| crystal | space group | method | remark | electronic density of states at the Fermi level N(E_F) [states/eV per atom] |
|---|---|---|---|---|
| Hg3 Sn1 | C2/m, No. 12 | WC | doubtful | 0.294 |